Calculated properties

Within r2SCAN, a thin film exposing the (11-20) face of Ac1 Na1 Te2 (about 9 Å thick ({110} on the underlying cubic axes), with La for the outermost Ac) is found to have an electron affinity of 2.87 eV.

Cd1 S3 Te2 Zn4(010) in Imm2, No. 44 (8.1 Å film) was studied in r²SCAN+D3(BJ), where its electron affinity equals 3.71 eV.